Calculated properties

When cubic In₄Pt₁₃Sc₆ [Im3̄m] is calculated with r²SCAN, the reflectance at a wavelength of 450 nm is 55 %, the reflectance at a wavelength of 550 nm is 52 %, the reflectance at a wavelength of 633 nm is 52 % and the reflectance at a wavelength of 650 nm is 51 %.
We ran r²SCAN+rVV10 on tetragonal CaTeSe₂ [P4/mmm] and found that its reflectance at a wavelength of 450 nm is 78 %, its reflectance at a wavelength of 550 nm is 95 %, its reflectance at a wavelength of 633 nm is 96 % and its reflectance at a wavelength of 650 nm is 96 %.
When WFe5 [F-43m] is calculated with r²SCAN, the reflectance at a wavelength of 450 nm is 53 %, the reflectance at a wavelength of 550 nm is 59 %, the reflectance at a wavelength of 633 nm is 62 % and the reflectance at a wavelength of 650 nm is 62 %.
We ran r²SCAN on TiPd3Al [Cmcm] and found that its reflectance at a wavelength of 450 nm is 46 %, its reflectance at a wavelength of 550 nm is 47 %, its reflectance at a wavelength of 633 nm is 52 % and its reflectance at a wavelength of 650 nm is 52 %.
We ran r²SCAN on tetragonal Ru₄TaHf₅ [P4/mmm] and found that its reflectance at a wavelength of 450 nm is 46 %, its reflectance at a wavelength of 550 nm is 51 %, its reflectance at a wavelength of 633 nm is 55 % and its reflectance at a wavelength of 650 nm is 55 %.
We ran r²SCAN+rVV10 on InBi [P63/m] and found that its reflectance at a wavelength of 450 nm is 76 %, its reflectance at a wavelength of 550 nm is 76 %, its reflectance at a wavelength of 633 nm is 73 % and its reflectance at a wavelength of 650 nm is 73 %.
We ran r²SCAN on tetragonal In₅PdZr [P4/mmm] and found that its reflectance at a wavelength of 450 nm is 57 %, its reflectance at a wavelength of 550 nm is 58 %, its reflectance at a wavelength of 633 nm is 57 % and its reflectance at a wavelength of 650 nm is 58 %.
When tetragonal Al₈Pt [I4/mmm] is calculated with r²SCAN, the reflectance at a wavelength of 450 nm is 77 %, the reflectance at a wavelength of 550 nm is 75 %, the reflectance at a wavelength of 633 nm is 80 % and the reflectance at a wavelength of 650 nm is 81 %.